| compound | space group | functional | Hill-averaged shear modulus G$_H$ [GPa] | E$_{Hill}$ [GPa] | c$_{11}$ [GPa] | c$_{12}$ [GPa] | c$_{13}$ [GPa] |
|---|---|---|---|---|---|---|---|
| tetragonal InB$_2$AlN$_4$ | No. 115 | PBEsol | 140.0 | 352.5 | 476.4 | 61.31 | 164.7 |